Computed values

| Formula | System | Theory | Remark | Result |
|---|---|---|---|---|
| thermal ALD of Al3Ta on Al-terminated Al3Ta(110) from Ta(CH3O)5, then Al(CH3)3, then H2 | doses: 10 Pa for 2 s then 100 Pa for 10 s then 100 Pa for 10 s, with 5 s purges | a mean-field microkinetic model on r2SCAN+rVV10//rev-vdW-DF2 (worse than guessing on published processes) | this model missed its lab check; the model has no sink for the precursor's carbon, so any that stays limits growth; saturation is unsure, as dense layers rebuild the surface; the cycles deposit an excess of the co-reactant's metal, with solid Al2O3 favoured; the co-reactant alone keeps depositing its own metal | net GPC (Al, 400 °C) 67 atoms/nm²; net GPC (Ta, 400 °C) 0.040 atoms/nm² |
| thermal ALD of CuAl2 on Al-terminated θ-CuAl2(001) from Cu(P(CH3)3)Cp, then Al(N(CH3)2)3, then H2 | doses: 10 Pa for 2 s then 100 Pa for 10 s then 100 Pa for 10 s, with 5 s purges | a mean-field microkinetic model on RPBE//rev-vdW-DF2 (worse than guessing on published processes) | this model missed its lab check; the precursor already loosens a ligand as it lands; the model has no sink for the precursor's carbon, so any that stays limits growth; saturation is unsure, as dense layers rebuild the surface; self-limited growth, off the film's composition | net GPC (Al, 100 °C) 1.1 atoms/nm²; net GPC (Cu, 100 °C) 2.5 atoms/nm² |
| three-pulse thermal ALD process for Al3Ti with TiBr4 first, AlI3 second and H2 third on Al-terminated Al3Ti(110) | doses: 10 Pa for 2 s then 100 Pa for 10 s then 100 Pa for 10 s, with 5 s purges | a mean-field microkinetic model on optB88-vdW//rev-vdW-DF2 (worse than guessing on published processes) | this model missed its lab check; no growth of Al3Ti; that may be false, as this functional puts deposition too far uphill; the outcome rests on a by-product's vapour pressure, which is very unsure | net GPC (Al, 200 °C) -0.018 atoms/nm²; net GPC (Ti, 200 °C) -0.0058 atoms/nm² |
| thermal ALD of RuAl on Al-terminated RuAl(100) from Ru(acac)2(CO)2, then Al(CH3)2Cl, then H2 | doses: 10 Pa for 2 s then 100 Pa for 10 s then 100 Pa for 10 s, with 5 s purges, acac: acetylacetonate | a mean-field microkinetic model on rev-vdW-DF2 (worse than guessing on published processes) | this model missed its lab check; the model has no sink for the precursor's carbon, so any that stays limits growth; saturation is unsure, as dense layers rebuild the surface; no growth of RuAl, with solid C favoured; that may be false, as this functional puts deposition too far uphill | net GPC (Al, 100 °C) 0.00 atoms/nm²; net GPC (Ru, 100 °C) 0.00 atoms/nm² |
| thermal ALD of TiAl on Al-terminated γ-TiAl(110) from Ti(CH3CH(CH3)O)4, then Al(CH3)3 | doses: 10 Pa for 2 s then 100 Pa for 10 s, with 5 s purges | a mean-field microkinetic model on r2SCAN+rVV10//rev-vdW-DF2 (worse than guessing on published processes) | this model missed its lab check; the model has no sink for the precursor's carbon, so any that stays limits growth; saturation is unsure, as dense layers rebuild the surface; the slab's lower magnetic state isn't used; no growth of TiAl, with solid TiC favoured; that may be false, as this functional puts deposition too far uphill; not yet steady | net GPC (Al, 200 °C) 0.039 atoms/nm²; net GPC (Ti, 200 °C) 0.024 atoms/nm² |
| thermal ALD, film: IrAl, starting surface: IrAl(110), mixed Al/Ir termination, pulse sequence: Ir(CH2CHCH2)3, Al(CH3)3, H2 | doses: 10 Pa for 2 s then 100 Pa for 10 s then 100 Pa for 10 s, with 5 s purges | a mean-field microkinetic model on r2SCAN+rVV10//rev-vdW-DF2 (worse than guessing on published processes) | this model missed its lab check; the model has no sink for the precursor's carbon, so any that stays limits growth; growth, off the film's composition; the co-reactant alone keeps depositing its own metal | net GPC (Al, 400 °C) 4.3 atoms/nm²; net GPC (Ir, 400 °C) 1.2 atoms/nm² |
| thermal ALD of CoAl on Al/Co-terminated CoAl(110) from Co(CH2CHCH2)(CO)3, then Al(N(CH3)2)3, then H2 | doses: 10 Pa for 2 s then 100 Pa for 10 s then 100 Pa for 10 s, with 5 s purges | a mean-field microkinetic model on r2SCAN+rVV10//rev-vdW-DF2 (worse than guessing on published processes) | this model missed its lab check; growth from the precursor alone may be false; the model has no sink for the precursor's carbon, so any that stays limits growth; the slab's lower magnetic state isn't used; self-limited growth, off the film's composition, with solid AlN favoured; not yet steady | net GPC (Al, 200 °C) 0.92 atoms/nm²; net GPC (Co, 200 °C) 2.1 atoms/nm² |
| thermal ALD, film: RhAl, starting surface: RhAl(110), mixed Al/Rh termination, pulse sequence: Rh(CH2CHCH2)(CO)2, AlI3, H2 | doses: 10 Pa for 2 s then 100 Pa for 10 s then 100 Pa for 10 s, with 5 s purges | a mean-field microkinetic model on rev-vdW-DF2 (worse than guessing on published processes) | this model missed its lab check; the model has no sink for the precursor's carbon, so any that stays limits growth; by-products leave only because the model's crowding weakens their binding; self-limited growth, off the film's composition | net GPC (Al, 100 °C) 0.079 atoms/nm²; net GPC (Rh, 100 °C) 0.86 atoms/nm² |
| thermal ALD of Al3Sc on Al/Sc-terminated Al3Sc(111) from Sc(Me-amd)3, then Al(CH3CH(CH2)CH3)3 | doses: 10 Pa for 2 s then 100 Pa for 10 s, with 5 s purges, Me-amd: N,N'-dimethylacetamidinate | a mean-field microkinetic model on optB88-vdW//rev-vdW-DF2 (worse than guessing on published processes) | this model missed its lab check; the precursor already loosens a ligand as it lands; the model has no sink for the precursor's carbon, so any that stays limits growth; saturation is unsure, as dense layers rebuild the surface; no growth of Al3Sc, with solid AlN favoured; that may be false, as this functional puts deposition too far uphill; not yet steady | net GPC (Al, 100 °C) 0.11 atoms/nm²; net GPC (Sc, 100 °C) 0.00 atoms/nm² |
| thermal ALD of NiAl on Al/Ni-terminated NiAl(110) from Ni(iPr-dad)2, then AlI3, then H2 | doses: 10 Pa for 2 s then 100 Pa for 10 s then 100 Pa for 10 s, with 5 s purges, iPr-dad: 1,4-diisopropyl-1,4-diazabutadiene | a mean-field microkinetic model on RPBE//rev-vdW-DF2 (worse than guessing on published processes) | this model missed its lab check; the model has no sink for the precursor's carbon, so any that stays limits growth; no growth of NiAl; that may be false, as this functional puts deposition too far uphill | net GPC (Al, 100 °C) 0.00 atoms/nm²; net GPC (Ni, 100 °C) 0.00 atoms/nm²; net GPC (Al, 200 °C) 0.00 atoms/nm²; net GPC (Ni, 200 °C) 0.00 atoms/nm²; net GPC (Al, 300 °C) 0.00 atoms/nm²; net GPC (Ni, 300 °C) 0.00 atoms/nm² |